First-principles data

We ran r²SCAN+rVV10 on the GaAs(110)-supported In_3 cluster (bare support) (lowest-energy 2D structure, lying flat) (remark: the flat form isn't level) and found that its shortest In-In distance within the cluster is 3.01 Å, its shortest distance to a surface Ga atom is 2.78 Å, its net Bader charge on the cluster is 0.98 e, its net Hirshfeld spin moment on the cluster is 0.5 μB and its adhesion energy against the free cluster frozen in this shape (positive if bound) is 4.03 eV.